{"compound": "carbon", "space_group": "Fd-3m, No. 227", "system": "interstitial Hf diffusion, path: the lowest for long-range travel, charge 0", "method": "r²SCAN", "remark": "a rival form or path lies close; this method missed its lab check", "volume of migration, defined as +∂Em/∂p [Å³]": 1.5, "lowest slope of migration energy vs. tensile biaxial strain in the (001) plane among hop orientations [meV/%]": -103, "strain derivative of the migration barrier for biaxial strain in the (001) plane (tensile positive), maximum over orientations [meV/%]": -17, "min. dE_m/dε over orientations (uniaxial stress ∥ [110], tensile ε > 0) [meV/%]": -473, "max. dE_m/dε over orientations (uniaxial stress ∥ [110], tensile ε > 0) [meV/%]": 456}
{"compound": "zincblende silicon carbide", "system": "interstitial Ru diffusion, path: the lowest for long-range travel, charge +2", "method": "GGA-PBEsol", "remark": "a rival form or path lies close; not checked against measurements", "volume of migration, defined as +∂Em/∂p [Å³]": 2.9, "lowest slope of migration energy vs. tensile biaxial strain in the (001) plane among hop orientations [meV/%]": -111, "strain derivative of the migration barrier for biaxial strain in the (001) plane (tensile positive), maximum over orientations [meV/%]": -22, "min. dE_m/dε over orientations (uniaxial stress ∥ [110], tensile ε > 0) [meV/%]": -83, "max. dE_m/dε over orientations (uniaxial stress ∥ [110], tensile ε > 0) [meV/%]": 31}
{"compound": "molybdenum", "system": "migration of the Ge(Mo)–V(Mo) pair, path: the lowest for long-range travel", "method": "r²SCAN", "remark": "the same calculation in PBEsol missed its lab check", "volume of migration, defined as +∂Em/∂p [Å³]": 0.0, "lowest slope of migration energy vs. tensile biaxial strain in the (110) plane among hop orientations [meV/%]": -54, "strain derivative of the migration barrier for biaxial strain in the (110) plane (tensile positive), maximum over orientations [meV/%]": 45, "min. dE_m/dε over orientations (uniaxial stress ∥ [100], tensile ε > 0) [meV/%]": -21, "max. dE_m/dε over orientations (uniaxial stress ∥ [100], tensile ε > 0) [meV/%]": 10}
{"compound": "gallium nitride", "system": "migration of the Sn(Ga)–V(Ga) pair, path: the lowest for long-range travel within one plane, charge -2", "method": "HSE", "remark": "a rival form or path lies close; not checked against measurements", "volume of migration, defined as +∂Em/∂p [Å³]": 1.2, "biaxial strain sensitivity of the activation energy for migration, (001) plane, tension positive [meV/%]": -36, "min. dE_m/dε over orientations (uniaxial stress ∥ [100], tensile ε > 0) [meV/%]": -36, "max. dE_m/dε over orientations (uniaxial stress ∥ [100], tensile ε > 0) [meV/%]": 2}
{"compound": "ferroelectric orthorhombic hafnium oxide", "system": "interstitial Si diffusion, path: the lowest for long-range travel along one line, charge 0", "method": "HSE", "remark": "a rival form or path lies close; not checked against measurements", "volume of migration, defined as +∂Em/∂p [Å³]": 10.1, "biaxial strain sensitivity of the activation energy for migration, (001) plane, tension positive [meV/%]": -132, "change in migration barrier per unit tensile strain, uniaxial stress along [100] [meV/%]": 1}